formula  system  functional  remark  min. harmonic freq. in the band [cm^-1]  ν̃_harm of the band's highest-wavenumber component [cm^-1]
Si(100)-(2×1), with one H on each dimer atom  band of the C-C stretch of CH bonded to two C and Hf (mixed with the bend of CH bonded to two C and Hf; the 2nd highest in wavenumber of 3 such; 5 modes per cell) at the reacting site after the step Si-H* + Hf(MeCp)2Me(OMe) → Si-Hf(MeCp)2(OMe)* + CH4, 1.2 nm² cell  r²SCAN+rVV10  the product may have lower forms  1380  1433
α-cristobalite SiO₂(101) with a single-silanol density of 4.9 nm⁻²  band of the antisymmetric deformation of CH3 bonded to C (2 modes per cell) at the reacting site after the step O-MoCl4* + AlEt3 → O-MoEtCl3* + AlEt2Cl (earlier: MoCl5 binds at O-H and loses Cl as HCl), computational cell 1.6 nm² in area  r²SCAN+rVV10  such values missed their lab check in r2SCAN+rVV10; the product may have lower forms  1468  1480
bare Al(111)  band of the antisymmetric Si-C stretch of CH3 bonded to Si (mixed with the rock of CH3 bonded to Si; 2 modes per cell) at the reacting site before the step SiMe3* → SiMe2* + Me* (earlier: SiMe3(NMe2) dissociates at its bond to NMe2), 1.1 nm² cell  r²SCAN+rVV10  such values missed their lab check in r2SCAN+rVV10  675  680
adsorbate-free (1̄11) face of monoclinic-phase HfO₂  band of the antisymmetric Si-C stretch of CH3 bonded to Si (mixed with the rock of CH3 bonded to Si; 2 modes per cell) at the reacting site after the step SiMe3(NMe2) → SiMe3* + NMe2*, computational cell 1.3 nm² in area  r²SCAN+rVV10  such values missed their lab check in r2SCAN+rVV10; the product may have lower forms  680  689
β-Si₃N₄(0001) with no adsorbed species  band of the N-C stretch of CH2 bonded to C and N (mixed with the C-C stretch of CH3 bonded to C; the 3rd highest in wavenumber of 4 such; 2 modes per cell) at the reacting site after the step Hf(NEtMe)4 → Hf(NEtMe)3* + NEtMe*, computational cell 1.5 nm² in area  r²SCAN+rVV10  such values missed their lab check in r2SCAN+rVV10; the product may have lower forms  878  883
bare Rh(111)  band of the rock of CH3 bonded to two Rh (2 modes per cell) at the reacting site after the step OMe* → O* + CH3* (earlier: OMe is adsorbed alone), 1.0 nm² cell  r²SCAN+rVV10  such values missed their lab check in r2SCAN+rVV10; the product may have lower forms  638  670
clean Ru(0001)  band of the antisymmetric deformation of CH3 bonded to three Ru (2 modes per cell) at the reacting site after the step NMe2* → NMe* + CH3* (earlier: NMe2 is adsorbed alone), computational cell 1.0 nm² in area  r²SCAN+rVV10  such values missed their lab check in r2SCAN+rVV10; the product may have lower forms  1316  1326
clean Ir(111)  band of the rock of CH3 bonded to O (2 modes per cell) at the reacting site before the step OMe* + H* → MeOH (earlier: MeOH dissociates at a bond to H), computational cell 1.0 nm² in area  r²SCAN+rVV10  such values missed their lab check in r2SCAN+rVV10  1104  1135